tetragonal As2Mg2NaRb (space group P4mm, #99) was studied in PET-OMat-S (machine-learned potential), where its volume equals 27.7 Å3/atom.
Within mBJ, monoclinic AlCu2InO4 (space group P2/m, #10) (remark: doubtful) is found to have a directionally averaged hole effective mass (harmonic mean) of 1.364 m0.
AgInTe2 (space group R3m) was studied in r²SCAN, where its ρ equals 5.787 g/cm³, its mean nearest-neighbor separation equals 2.774 Å, its unit-cell edge length a equals 4.619 Å, its unit-cell parameter c equals 22.27 Å and its minimum nearest-neighbour distance for Ag equals 2.726 Å. Measurements on AgInTe2 (chalcopyrite, I-42d) find a density of 6.12 g/cm³ (X-ray).
Within LDA, orthorhombic As2BaCoIr (space group F222, #22) is found to have an electronic DOS in a window of about ±0.4 eV centered on the Fermi energy of 0.706 states/eV per atom.